Simulation summary

| Compound | System | Functional | Remark | Result |
|---|---|---|---|---|
| GeS2 with an amorphous structure | one HF molecule, bottleneck geometry for a single cell: centre to nearest atom of the empty glass 2.71 Å, shortest guest–glass separation H···S 2.42 Å | PBE0-D3(BJ) on r²SCAN+rVV10 geometries | not checked against measurements; a learned potential made the glass | permeation barrier (highest point on the lowest-barrier path through the glass, relative to the free gas) -0.04 eV; diffusion barrier (highest point on the lowest-barrier path through the glass, relative to the lowest-energy site) 0.36 eV |
| amorphous Hf2Si2O5N2 | one Ar atom, at one cell's bottleneck, in a ring of 1 Hf, 5 Si, 4 N and 2 O atoms, centred 2.06 Å from the nearest atom of the undisturbed glass, closest contact Ar to O 2.43 Å | PBE0-D3(BJ) on r²SCAN+rVV10 geometries | not checked against measurements; a learned potential made the glass | permeation barrier (highest point on the lowest-barrier path through the glass, relative to the free gas) 2.99 eV |